Calculated properties

With DD-PBE0 on HSE06 geometries, we obtain for a pair made of a S substitutional and a Mg substitutional in cubic diamond (carbon) (charge +1, spin 1/2, about C3v symmetry, nucleus: C with 4 C at 1.50 to 1.55 Å, 2.4 Å from the atom with the most spin, mean of 3 alike) an isotropic HFCC for ¹³C of 5.40 MHz, an axial component b of the carbon-13 hyperfine tensor (A∥ = a + 2b) of 1.56 MHz and a Voronoi spin population of the atom of 0.010 electrons.
Calculations on a pair made of an O interstitial and Sc at the Si position in 4H-silicon carbide (4H polytype, charge +1, spin 1, on the quasi-cubic site of Si, about C1 symmetry, nucleus: C with 3 Si at 1.85 to 1.88 Å and 1 Sc at 2.13 Å, 3.68 Å from the atom with the most spin) with PBEsol on HSE06 geometries (remark: the ground state is unsure) yield an isotropic HFCC for ¹³C of 14.5 MHz, an axial component b of the carbon-13 hyperfine tensor (A∥ = a + 2b) of 15.9 MHz and a Voronoi spin population of the atom of 0.332 electrons.